| Formula | Symmetry | Theory | ρ_calc [g/cm3] | Mean NN distance [angstrom] | Cell parameter a [angstrom] | Length of lattice vector b [angstrom] | Unit-cell edge length c [angstrom] | Conventional unit-cell parameter β [°] |
|---|---|---|---|---|---|---|---|---|
| S4Se4Sn2TaZr | C2/m | r2SCAN+rVV10 | 5.677 | 2.594 | 25.02 | 3.643 | 6.326 | 104.6 |